Relaxed structures from a DFT study of RuH2(PF3)4 adsorbed on Al-terminated RuAl(100) precovered with 13.6 H per nm²

They can include metastable forms and reference structures, such as a clean host or a free molecule. Learned potentials proposed many of the starting structures, and made any amorphous part.

A slab (Al72F12H24P4Ru55), relaxed in rev-vdW-DF2 with the first 72 atoms held:
167
Lattice="12.6974 0 0 0 12.6974 0 0 0 32.5" pbc="T T F"
Al 0 0 6
Al 4.233 0 6
Al 8.465 0 6
Al 2.116 2.116 6
Al 6.349 2.116 6
Al 10.581 2.116 6
Al 0 4.233 6
Al 4.233 4.233 6
Al 8.465 4.233 6
Al 2.116 6.349 6
Al 6.349 6.349 6
Al 10.581 6.349 6
Al 0 8.465 6
Al 4.233 8.465 6
Al 8.465 8.465 6
Al 2.116 10.581 6
Al 6.349 10.581 6
Al 10.581 10.581 6
Ru 2.116 0 7.496
Ru 6.349 0 7.496
Ru 10.581 0 7.496
Ru 0 2.116 7.496
Ru 4.233 2.116 7.496
Ru 8.465 2.116 7.496
Ru 2.116 4.233 7.496
Ru 6.349 4.233 7.496
Ru 10.581 4.233 7.496
Ru 0 6.349 7.496
Ru 4.233 6.349 7.496
Ru 8.465 6.349 7.496
Ru 2.116 8.465 7.496
Ru 6.349 8.465 7.496
Ru 10.581 8.465 7.496
Ru 0 10.581 7.496
Ru 4.233 10.581 7.496
Ru 8.465 10.581 7.496
Al 0 0 8.993
Al 4.233 0 8.993
Al 8.465 0 8.993
Al 2.116 2.116 8.993
Al 6.349 2.116 8.993
Al 10.581 2.116 8.993
Al 0 4.233 8.993
Al 4.233 4.233 8.993
Al 8.465 4.233 8.993
Al 2.116 6.349 8.993
Al 6.349 6.349 8.993
Al 10.581 6.349 8.993
Al 0 8.465 8.993
Al 4.233 8.465 8.993
Al 8.465 8.465 8.993
Al 2.116 10.581 8.993
Al 6.349 10.581 8.993
Al 10.581 10.581 8.993
Ru 2.116 0 10.489
Ru 6.349 0 10.489
Ru 10.581 0 10.489
Ru 0 2.116 10.489
Ru 4.233 2.116 10.489
Ru 8.465 2.116 10.489
Ru 2.116 4.233 10.489
Ru 6.349 4.233 10.489
Ru 10.581 4.233 10.489
Ru 0 6.349 10.489
Ru 4.233 6.349 10.489
Ru 8.465 6.349 10.489
Ru 2.116 8.465 10.489
Ru 6.349 8.465 10.489
Ru 10.581 8.465 10.489
Ru 0 10.581 10.489
Ru 4.233 10.581 10.489
Ru 8.465 10.581 10.489
Al 0.024 0.026 11.929
Al 8.444 0.025 11.923
Al 4.231 4.232 11.935
Al 10.581 6.337 11.938
Al 0.001 8.442 11.925
Al 8.453 8.444 11.931
Al 2.128 10.595 11.931
Al 6.34 10.579 11.925
Al 10.58 10.577 11.912
Al 2.114 2.119 11.984
Al 6.348 2.126 11.973
Al 10.582 2.13 11.973
Al 8.476 4.232 11.971
Al 12.687 4.228 11.973
Al 2.126 6.325 11.963
Al 6.339 6.342 11.968
Al 4.248 8.47 11.961
Al 4.228 12.693 11.967
Ru 12.667 10.583 13.448
Ru 10.582 12.681 13.442
Ru 6.34 0.022 13.549
Ru 2.087 4.241 13.548
Ru 6.372 4.237 13.548
Ru 0.024 6.341 13.547
Ru 8.439 6.342 13.548
Ru 2.125 8.444 13.455
Ru 10.604 8.5 13.51
Ru 4.239 10.583 13.537
Ru 8.49 10.581 13.457
Ru 4.232 2.086 13.551
Ru 8.463 2.129 13.55
Ru 12.695 2.122 13.564
Ru 10.582 4.21 13.56
Ru 4.231 6.381 13.558
Ru 6.33 8.44 13.559
Ru 2.123 12.694 13.577
Al 4.223 4.234 14.641
Al 10.582 6.389 14.661
Al 0.045 8.518 14.717
Al 8.515 8.516 14.698
Al 2.057 10.494 14.681
Al 6.405 10.577 14.659
Al 8.528 12.66 14.685
Al 12.639 12.655 14.699
Al 10.583 10.616 14.831
Al 10.574 2.029 14.968
Al 2.113 2.126 14.975
Al 6.355 2.126 14.98
Al 8.486 4.226 14.997
Al 12.684 4.227 15.002
Al 6.338 6.349 14.999
Al 2.116 6.418 14.989
Al 4.145 8.487 14.998
Al 4.226 12.682 14.999
H 6.343 0.018 15.231
H 0.011 2.134 15.236
H 4.238 2.107 15.228
H 8.449 2.139 15.224
H 6.357 4.239 15.226
H 10.585 4.187 15.233
H 2.105 4.266 15.225
H 0.004 6.306 15.222
H 4.25 6.327 15.234
H 8.434 6.342 15.228
H 6.294 8.452 15.239
H 4.316 10.593 15.212
H 2.114 12.69 15.254
H 10.56 1.942 16.576
H 2.14 2.138 16.577
H 6.349 2.119 16.582
H 8.516 4.284 16.595
H 12.639 4.287 16.601
H 6.345 6.347 16.601
H 2.13 6.363 16.591
H 4.217 8.572 16.601
H 4.245 12.592 16.602
H 10.595 10.784 16.87
F 0.104 0.057 17.084
F 12.52 8.131 17.473
F 7.748 11.705 17.646
F 10.259 7.458 17.842
F 7.781 9.33 17.798
F 1.313 10.874 17.896
P 0.013 11.681 18.264
P 11.292 8.508 18.407
P 8.484 10.578 18.457
H 10.348 12.308 18.512
Ru 10.725 10.705 18.572
F 0.595 12.584 19.397
F 11.747 7.714 19.683
F 7.642 10.659 19.776
P 10.811 10.793 20.827
F 12.194 10.571 21.541
F 10.376 12.113 21.553
F 9.95 9.771 21.654
